First-principles data

At the r2SCAN-D4//ωB97X-D3(BJ) level, the gas-phase dissociative ionization e⁻ + Sn(nBu)Cl3 → SnCl3⁺ + nBu + 2 e⁻ (remark: not checked against measurements) shows a thermochemical threshold energy at 0 K of 11.31 eV. At the LAK on r2SCAN geometries level, a Ga atom (bonded to 4 O; 3.84 Å from the defect) at an O vacancy holding one H (charge +1; as H on metal; the missing O was bonded to 1 In and 2 Ga; nearest metals Ga at 1.8 Å, In at 2.2 Å, Ga at 2.3 Å, Ga at 3.4 Å and Ga at 3.7 Å) in amorphous In-Ga mixed oxide with a molar In-to-Ga ratio of 1:5 (remark: such values missed their lab check; a learned potential made the glass) shows a quadrupole coupling C_Q of ⁷¹Ga of 13.8 MHz. At the transition-state theory on rev-vdW-DF2//r2SCAN+rVV10 (no better than guessing on published processes) level, the initial uptake of tricarbonyl(2,3-dimethylbutadiene)ruthenium after the inhibitor butanal (100 Pa; a layer with a one-molecule gap in each cell wherever it stays) on clean Ru(0001) vs. SiOCH modelled as methylated a-SiO₂ with 2.8 Si-CH₃/nm² and 1.4 OH/nm² (precursor partial pressure 10 Pa) (remark: this method missed its lab check on sticking probabilities; first steps on ideal surfaces, not a film's selectivity; one patch of a glass that a learned potential made; the slab may have a lower form; this approach missed its lab check on selectivity; uptake on Ru(0001) may be too high; uptake on SiOCH may be too low) shows a log10 of the uptake rate on Ru(0001) over that on SiOCH (150 °C) of 14.3. According to HSE06 on r2SCAN+rVV10 geometries, the antipolar Pbca phase of Hf₀.₅Zr₀.₅O₂ with Y substituted on 18.8% of the cation sites and 4.69% of the O sites vacant for charge compensation (fully relaxed, single Hf₁₃Zr₁₃Y₆O₆₁ SQS) (remark: not checked against measurements; the polar phase is strongly distorted; a more distorted form of the stress-free polar phase is lower; the antipolar phase is strongly distorted; a more distorted form of the stress-free antipolar phase is lower) has an energy relative to the polar Pca21 phase of -21.8 meV per formula unit. At the RPBE//rev-vdW-DF2 level, RuF₂* + H* → RuF* + HF* on Al-terminated RuAl(100) (remark: this method puts whole depositions too far uphill) shows a reaction energy (each species adsorbed separately) of 1.19 eV. At the r2SCAN ΔSCF level, a Cu interstitial in monoclinic HfO₂ (space group P2₁/c) (charge +3, atom: O with 1 Cu at 1.83 Å and 3 Hf at 2.18 to 2.24 Å, 1.8 Å from the defect) (remark: such values missed their lab check; less sure, as charge may have moved towards the hole) shows a core-level O 1s binding-energy shift (relative to the same site in the perfect crystal) of 1.52 eV, a core-level O 1s binding-energy shift (relative to the mean over O's sites in the perfect crystal) of 1.28 eV and a final-state (screening) part of the O 1s shift (relative to the same site in the perfect crystal) of -0.54 eV. At the r2SCAN+rVV10 level, the reaction Ru(tmm)(CO)3 → C7H5O3Ru* + H* (by C-H scission; Ru(tmm)(CO)3 = tricarbonyl(trimethylenemethane)ruthenium) at a full inhibitor layer of butanethiol (bound by BuSH → C4H9S* + ½ H2; 5.4 per nm²), less one molecule per cell, on clean Pt(111) surface (simulation cell cross-section 1.67 nm²) (remark: not checked against measurements) shows a reaction energy (from the separated reactants to the adsorbed products) of 0.38 eV. At the r2SCAN-D4/SMD//B3LYP-D4 level, the reaction of Zr(OH)₃(OZr(OH)₃) with H₃PO₄ in water to give Zr(OH)₃(OP(O)(OH)₂) and Zr(OH)₄ (undissociated species, c = 1 mol/L, pure H2O as implicit solvent only) (remark: checked against only a few measurements) shows a Gibbs energy of reaction at 25 °C of -15.9 kJ/mol. According to transition-state theory on rev-vdW-DF2//r2SCAN+rVV10, the reaction C5H13O2Si* + H2O → C5H14O2Si + OH* at a full inhibitor layer of trimethoxy(propyl)silane (bound by Si(nPr)(OMe)3 → SiC5H13O2* + CH2O* + ½ H2; 2.0 per nm²) on bare W(110) (1.48 nm² cell, gas at 10 Pa) (remark: r2SCAN+rVV10 missed its lab check on layers' densities and losses; a higher saddle may lie on the way; the loss may only thin the layer; the reference surface relaxed to a lower form) has a log10 of the net rate per site in s⁻¹, ignoring competing reactions (150 °C) of 1.5, a log10 of the net rate per site in s⁻¹, ignoring competing reactions (250 °C) of 1.5, a log10 of the net rate per site in s⁻¹, ignoring competing reactions (350 °C) of 1.4 and a log10 of the net rate per site in s⁻¹, ignoring competing reactions (450 °C) of 1.4. At the rev-vdW-DF2 level, In_Sn point defect in unsupported puckered 2D SnS (remark: such values missed their lab check) shows a transition level above valence band (+1/-1) of 0.58 eV, a transition level below conduction band (+1/-1) of 0.93 eV and a transition level relative to the vacuum level (+1/-1) of -4.21 eV. According to r2SCAN meta-GGA, an O atom (bonded to 1 In, 1 Ga and 1 Zn; 2.96 Å from the defect) at interstitial H (charge -1; as H on metal; nearest metals Zn at 1.6 Å, In at 1.8 Å, In at 3.2 Å, In at 3.4 Å and Ga at 3.5 Å) in amorphous 2:1:1 indium-gallium-zinc oxide (remark: such values missed their lab check; a learned potential made the glass; usually not the lowest form at this charge; includes a lasting rearrangement of the glass) has a quadrupole coupling C_Q of ¹⁷O of 5.24 MHz and a field-gradient asymmetry η of 0.80. At the LAK on r2SCAN geometries level, an O atom (neighbours Ga at 1.87 Å (which has 4 O), Ga at 1.90 Å (4 O), Ga at 1.92 Å (4 O); 2.81 Å from the defect) at an O vacancy (charge 0; the missing O was bonded to 3 Ga; nearest metals Ga at 1.5 Å, Ga at 1.6 Å, Ga at 2.2 Å, Ga at 3.4 Å and Ga at 3.5 Å) in glassy Ga₂O₃ (remark: such values missed their lab check; a learned potential made the glass) shows a quadrupole coupling C_Q of ¹⁷O of 5.51 MHz and a field-gradient asymmetry η of 0.62. At the PBE0-D3(BJ)//ωB97X-D3(BJ) level, the gas-phase abstraction MoO2F2 + H → MoO2F + HF (remark: the same calculation in ωB97M-V missed its lab check on transition metals' reaction enthalpies) shows a reaction enthalpy at 298 K of -11.2 kJ/mol. At the r2SCAN meta-GGA level, P on the C site adjacent to a C monovacancy in 4H-SiC (4H polytype, charge -1, on the C site with 4 Si at 1.88 to 1.90 Å, atom: Si with 2 C at 2.23 to 2.29 Å, 1 P at 2.28 Å and 3 Si at 2.30 to 2.46 Å, 2.3 Å from the defect) shows a Bader charge of Si (ground state) of 1.50 e and a change in the Bader charge of Si (from the perfect crystal) of -1.24 e. At the LAK + Boltzmann transport level, Al-terminated L12 Al3Sc(110) with a flat, clean surface (1×1 surface unit cell) (remark: the same calculation in r2SCAN missed its lab check on pure metals) shows a diffuseness 1 - p of electron scattering (share of drift momentum lost, 0 if specular) of 0.146, an added resistivity times thickness per surface of a thick film (averaged over current directions) of 3.61 μΩ cm nm, an added resistivity times thickness per surface of a thick film (current along [001]) of 4.31 μΩ cm nm, an added resistivity times thickness per surface of a thick film (current along [1-10]) of 2.90 μΩ cm nm, a diffuseness 1 - p of electron scattering (share of drift momentum lost, 0 if specular) (before relaxation) of 0.154 and an added resistivity times thickness per surface of a thick film (if it were fully diffuse) of 24.77 μΩ cm nm. At the r2SCAN meta-GGA level, an O atom (bonded to 1 In, 1 Ga and 1 Zn at 1.81 to 2.09 Å) in amorphous 4:2:3 indium-gallium-zinc oxide (undefected host, quenched structure no. 3) (remark: such values missed their lab check; a learned potential made the glass; the sign means little, as η is near 1) shows a quadrupole coupling C_Q of ¹⁷O of 4.99 MHz and a field-gradient asymmetry η of 0.95.